Calculated properties

compound, space group, case, theory, remark, result
a-In–Ga–Zn–O with cation ratio In:Ga:Zn = 1:2:1, -, "O atom (bonded to 2 Ga and 1 Zn at 1.79 to 1.96 Å), defect-free, quenched sample 4", r²SCAN, such values missed their lab check; a learned potential made the glass, C_Q(¹⁷O) 4.74 MHz; asymmetry parameter η of the electric field gradient tensor 0.68
"InGaZnO4 (amorphous, bare surface)", -, "C atom (in C2H8NSi; bonded to 3 H and N; C-N 1.50 Å) of reacted SiH3(NMe2) (split into C2H8NSi (on O and Zn) and H (on Ga)), coverage 0.86 per nm²", r²SCAN+rVV10, "one small patch, and a learned potential made the glass; other products may be lower", min. C-H bond distance 1.09 angstrom; C-H bond length (max) 1.10 angstrom; vertical position with respect to the top non-H surface atom prior to adsorption 1.1 angstrom
Al(NMe2)3 adsorbed on bare TiN(100), -, "coverage 0.86 per nm², intact", rev-vdW-DF2, -, shortest bond from adsorbate N to surface Ti 2.29 angstrom
Al(CH3CH(CH2)CH3)2Cp adsorbed on Al-terminated Al3Ta(110), -, -, rev-vdW-DF2, "some starts fell apart, so it may be short-lived", "shortest bond from adsorbate Al to surface Al 2.65 angstrom; shortest Al–Ta bond length between adsorbate and surface 2.97 angstrom; shortest C–Al bond length between adsorbate and surface 2.23 angstrom; r_max(Al–C), adsorbate-internal bonds 2.31 angstrom; length of the longest C-C bond within the adsorbed species 1.55 angstrom"
wurtzite AlN with In on 12.5% of the cation sites and La on 12.5% of the cation sites, -, "stress-free, one quasi-random Al36In6La6N48 cell", HSE06, this method missed its lab check, theoretical band-gap energy (counting any defect levels) 3.34 eV
ZnEt2 adsorbed on bare bixbyite In2O3(111), -, "coverage 0.56 per nm², reacted: split into ZnC2H5 (on O) and C2H5 (on O), 1 Zn-C bond opened", rev-vdW-DF2//r²SCAN+rVV10, "not checked against measurements; electrons probably enter the slab's conduction band, so it's sensitive to the cell and method; other products may be lower", reactive adsorption energy E_ads vs. gas-phase adsorbate (more negative = stronger binding) -2.76 eV
"wz-GaN:Zn,Ge with 8.33% Zn and 8.33% Ge as percentages of all cation sites", -, "stress-free, one quasi-random Ga40Zn4Ge4N48 cell, single domain", LDA, the same calculation in r2SCAN+rVV10 missed its lab check, "piezoelectric strain coefficient d33 2.8 pm/V; piezoelectric strain coefficient d31 -1.5 pm/V; piezoelectric strain coefficient d15 -3.4 pm/V; d33,f (clamped film, along c) 2.00 pm/V"
gaseous HfCl4(SMe2)⁺, -, "doublet, cation of: tetrachloro(dimethyl sulfide)hafnium", ωB97X-D3(BJ), -, most positive spin population of an individual chlorine atom from Hirshfeld analysis 0.12; Hirshfeld spin population on the dimethyl sulfide ligand 0.87
one V atom on free-standing pristine monolayer InSe, -, -, rev-vdW-DF2 on r²SCAN+rVV10 geometries, "not checked against measurements; the highest hop lies on one face, not in the crossing", trans-sheet penetration energy barrier measured from the deepest adsorption or binding site 1.30 eV
Co cluster with 4 atoms on Ag(111), -, unreacted with the surface, RPBE, the same calculation in r2SCAN+rVV10 missed its lab check, energy of the heaped or upright form less the flat-lying form 0.09 eV
"boron-doped zinc blende AlN, 20.8 at.% on the cation sublattice", -, "stress-free, one quasi-random Al38B10N48 cell", HSE06 on r²SCAN+rVV10 geometries, not checked against measurements, relative energy (wurtzite phase = 0) 55.3 meV per formula unit
gaseous GaEtCl2, -, name: dichloro(ethyl)gallium, r²SCAN-D4//ωB97X-D3(BJ), this method's mean absolute error is over its lab check's limit, ionisation energy (vertical) 10.10 eV
AlF2I adsorbed on Al-terminated Al3Ti(110), -, -, RPBE//rev-vdW-DF2, the same calculation in rev-vdW-DF2 missed its lab check, "adsorbate binding energy (negative = attractive) -1.53 eV; formation energy taking Al(s), HF(g), HI(g) and H2(g) as the reference states -4.76 eV"
amorphous In-Zn-O with In:Zn = 1:2, -, "O atom (bonded to 1 In and 3 Zn; 3.96 Å from the defect) at interstitial H (charge +1; as a hydroxyl; nearest metals Zn at 2.3 Å, Zn at 2.4 Å, In at 2.4 Å, Zn at 2.4 Å and In at 2.8 Å)", HSE06 on r²SCAN geometries, such values missed their lab check; a learned potential made the glass, C_Q(¹⁷O) -2.54 MHz
gas-phase elimination of atomic oxygen from BO2⁺ yielding BO⁺, -, -, ωB97M-V//ωB97X-D3(BJ), not checked against measurements, reaction energy for dissociation at 0 K 5.66 eV
the reaction Mo(PhEt)2* → Mo(PhEt)* + PhEt* on Mo(321), -, PhEt: ethylbenzene, rev-vdW-DF2, "this method missed its lab check; the barrier may be too low, as DFT didn't follow the whole path", activation energy (Ea) relative to the adsorbed reactant state 0.33 eV; transition-state energy relative to the gas-phase reactant -5.42 eV
magnesium oxide (MgO), -, "Cl–vacancy complex (ClO–VO), in the lowest form on its migration path", HSE06, a rival form or path lies close; not checked against measurements, "lowest principal value of the defect elastic dipole, q = +3, Fermi energy at the valence-band maximum (expansion positive) 22.5 eV; middle eigenvalue of the elastic dipole tensor, charge state +3, EF at the valence band maximum (positive for lattice expansion) 23.2 eV; P1 in the +3 charge state for EF = Ev (elastic dipole principal values ordered P1 ≥ P2 ≥ P3, positive for dilatation of the crystal) 26.3 eV"
amorphous SiO2 surface bearing 4.1 OH groups per nm², -, "tris(acetylacetonato)ruthenium adsorbed on a full inhibitor layer of bis(dimethylamino)dimethylsilane (bound by SiMe2(NMe2)2 + H* → SiC4H12N* + C2H7N; 2.1 per nm²), 1.45 nm² cell", transition-state theory on rev-vdW-DF2//r²SCAN+rVV10, not checked against measurements; crowded by its periodic images; one patch of a glass that a learned potential made; the slab has a lower form; with estimated vibrations, "Arrhenius activation energy of molecular desorption at 250 °C 0.71 eV; lg(k_des/s⁻¹), molecular desorption, T = 150 °C 10.8; lg(k_des/s⁻¹), molecular desorption, T = 250 °C 12.4"
gallium phosphide (GaP), P6_3mc, "slip by 1/3[-1-123] on (11-22), between atomic planes 1.23 Å apart", LDA on r²SCAN geometries, not checked against measurements, γus (normal relaxation only) 2129 mJ/m²
amorphous In-Ga-Zn oxide (In:Ga:Zn = 2:1:1), -, "O atom (bonded to 2 In and 2 Zn at 1.94 to 2.25 Å), defect-free, quenched sample 6", r²SCAN, such values missed their lab check; a learned potential made the glass, C_Q(¹⁷O) 2.07 MHz; asymmetry parameter η of the electric field gradient tensor 0.49
amorphous In-Ga-O with In:Ga = 1:2, -, "O atom (bonded to 1 In and 2 Ga; 2.43 Å from the defect) at interstitial H (charge -1; as a hydroxyl; nearest metals Ga at 2.3 Å, Ga at 2.5 Å, In at 2.7 Å, Ga at 2.9 Å and In at 3.1 Å)", r²SCAN, "not checked against measurements; a learned potential made the glass; metals trap two of the electrons, and in HSE06 such forms are almost never as stable as charge +1; without the cell's charged background, about 0.2 eV higher per unit of positive charge; with the core hole its sign may differ", "initial-state O 1s core-level shift (CLS) from the mean O binding energy in the defect-free film -0.82 eV; ΔEB(O 1s, initial state) with respect to the same site in the defect-free cell -0.04 eV"
gallium nitride (GaN), -, Pd incorporated on the Ga sublattice (PdGa), r²SCAN with HSE06 band edges, less sure for a partly filled d or f shell; a charge may not be stable; the host's gap may be too narrow, trap level Et − Ev (−/2−) 3.08 eV; trap depth Ec − Et (−/2−) 0.14 eV
a-In–Ga–Zn–O with cation ratio In:Ga:Zn = 1:3:2, -, "O atom (bonded to 1 In and 3 Zn; 3.35 Å from the defect) at an O vacancy (charge 0; the missing O was bonded to 2 Ga and 1 Zn; nearest metals Ga at 1.6 Å, Ga at 1.7 Å, Zn at 1.8 Å, Ga at 3.7 Å and Zn at 3.9 Å)", r²SCAN, "such values missed their lab check; a learned potential made the glass; the sign means little, as η is near 1", C_Q(¹⁷O) -2.58 MHz; asymmetry parameter η of the electric field gradient tensor 0.98
BN, F-43m, "interstitial Ni, charge +2, 2 unpaired electrons, no free-carrier scattering, 1e20 defects/cm³", r²SCAN + T-matrix and Boltzmann transport, "this method missed its lab check on dopants that give free carriers; the defect's scattering is probably a little low; leaves out scattering by the defect's spin or reorientation; rough, as a distortion around the defect is nearly unstable", phonon thermal conductivity at 300 K including only the defect's force-constant perturbation and not its mass 282 W m-1 K-1
"Au/1T-PtSe2 monolayer with one upper-face Se monovacancy (one Au atom, no substrate)", -, -, RPBE on r²SCAN+rVV10 geometries, the same calculation in r2SCAN+rVV10 missed its lab check, "binding strength at the deepest site, measured from the isolated atom (positive if bound) 2.12 eV; energy of the transition state for crossing the sheet, with the free atom as zero 0.26 eV; energy at the most stable site relative to an adatom on the pristine sheet -1.42 eV; energy difference between the penetration transition state and an adatom on the pristine sheet, positive if the transition state is higher 0.97 eV"
a shorted capacitor of polar (Pca21) Hf0.5Zr0.5O2 (001) between VO2-ended SrVO3(001) electrodes, -, "8 cation planes thick, ordered alloy, cubic perovskite SrVO3 strained to fit the film, abrupt single-domain model, polarization counted from cubic fluorite", spin-polarized r²SCAN+rVV10 on geometries relaxed without spin, the same calculation in HSE06 missed its lab check; the electrode is strained by up to 6.8%; an electrode reconstructed; sensitive to spin, conduction-band offset from the electrode Fermi level (P away from the interface) 2.91 eV; n-type Schottky barrier with polarisation pointing towards the interface 3.25 eV; hole barrier height for polarization directed away from the interface 1.70 eV; hole SBH at the interface on the head side of the polarization vector 1.36 eV
"H-precovered 4H-SiC(0001) surface with bilayer steps, bare only where the reaction needs open sites", -, "reaction Cl* + H* → HCl(g) (recombinative desorption) at an atom of a step's edge and a top atom bonded to it (C-Cl and Si-H), 2.62 nm² cell", r²SCAN+rVV10, other bonds change too; the saddle covers only part of the step; the surface rearranged as it relaxed, d(Cl–H) at the TS (bond formed) 2.05 angstrom; d(Si–H) at the TS (bond cleaved) 1.58 angstrom; d(C–Cl) at the TS (bond cleaved) 3.14 angstrom; lower bound on the imaginary frequency of the transition state 224 1/cm
V_O near the a-Al2O3/a-In3GaZn2O8 interface, -, "0.4 Å into the amorphous Al2O3 from interface 1, at a site bonded to 3 Al", HSE06, one site in one model; one charge is only metastable; not converged with the cell's size; a lower structure may be missing; this method missed its lab check, "Et − Ev (+2/+1), a-In3GaZn2O8 5.04 eV; thermodynamic transition level (+2/+1), energy below the conduction band minimum of amorphous In3GaZn2O8 -2.78 eV; Et − Ev (+2/+1), a-Al2O3 4.89 eV; thermodynamic transition level (+2/+1), energy below the conduction band minimum of amorphous Al2O3 0.55 eV; Et − Ev (+2/0), a-In3GaZn2O8 3.93 eV; thermodynamic transition level (+2/0), energy below the conduction band minimum of amorphous In3GaZn2O8 -1.67 eV"
amorphous HfO2 with 6.7 OH per nm², -, "Cl atom (no bond to the surface; accepting 4 H bonds from O) of reacted Si2Cl6 (split into Cl5Si2 (on O) and Cl (with no bond to the surface)), coverage 0.84 per nm²", PBEsol ΔSCF on r²SCAN+rVV10 geometries, "not checked against measurements; one small patch, and a learned potential made the glass; other products may be lower", Cl 2p3/2 binding energy shift relative to Cl bonded to Si in gas-phase Si2Cl6 -4.33 eV
"Si dangling bond (backed by one Ge, one O and one Si) with added CH3 near the interface of HfO2/SiO2 on Si0.75Ge0.25(001) strained to Si", -, "0.6 Å into the Si0.75Ge0.25 from interface 1, the upper (001) face of Si0.75Ge0.25 against SiO2", HSE06, "one site in one model; the site was built around H, so may be tight; a lower structure may be missing; not checked against measurements", "binding energy with respect to a gas-phase CH3 radical, positive when bound, with charge q = 0 before and after 2.69 eV; binding energy (positive if bound) relative to a free CH3 radical (Fermi level at the VBM of Si0.75Ge0.25) 2.42 eV; binding energy (positive if bound) relative to a free CH3 radical (Fermi level at mid-gap of Si0.75Ge0.25) 2.69 eV; binding energy (positive if bound) relative to a free CH3 radical (Fermi level at the CBM of Si0.75Ge0.25) 2.69 eV"
"near-interfacial V_O defect with one N atom added, a-SiO2 on a-InGaZnO4, model #2", -, 3.2 Å into the amorphous InGaZnO4 from interface 1, HISS, one site in one model; the same calculation in HSE06 missed its lab check, "Et − Ev (+1/-1), a-InGaZnO4 1.68 eV"
isolated neutral Cl–Cr diatomic system, -, "lowest electronic state found, spin-unrestricted", scalar-relativistic PBE0, unlike r2SCAN's, net unpaired electron count at an internuclear distance of 1.2 Å 3; net unpaired electron count at an internuclear distance of 1.3 Å 3